| compound | symmetry | case | functional | lattice parameter a [Å] | lattice constant c [Å] | volumetric mass density [g/cm^3] | ⟨d_NN⟩ [Å] | min. Se–1NN distance [Å] | longest Se–X distance (X = first-shell neighbor) [Å] | expt. |
|---|---|---|---|---|---|---|---|---|---|---|
| laitakarite (Bi4Se3) | R-3m | +2% biaxial strain in the (0001) plane | r2SCAN+D3(BJ) | 4.354 | 39.69 | 8.203 | 2.963 | 2.903 | 3.099 | unstrained Bi4Se3 (R-3m): a = 4.27, c = 39.9 Å (single crystal) |